First-principles data

Crystal; Space group; Functional; Electron-phonon mass enhancement parameter λ
Li₃In₂; R-3m; linear response in PBEsol; 0.31
SiB4P3; P-43m; linear response in PBEsol; 0.51
ThPd₂Ge₂; P4/nmm; linear response in r²SCAN; 0.46
K2Pb7; P-3m1; linear response in PBEsol; 1.34
CaIr₂Si₂; I4/mmm; linear response in PBEsol; 0.21
Sr2RhIr4B4; Fmmm; linear response in r²SCAN; 0.73
L12 Pd₃Au; Pm-3m; linear response in PBEsol; 0.24
La₂N; R-3m; linear response in PBEsol; 0.53
Pt₄Ag₄Cd; I4/mmm; linear response in PBEsol; 0.14
LiTi2Zn2Al; P4/mmm; linear response in PBEsol; 0.29
Zr4Nb5WAl2; Amm2; linear response in r²SCAN; 1.63
Li₅CuSi₂; P-4m2; linear response in r²SCAN; 0.36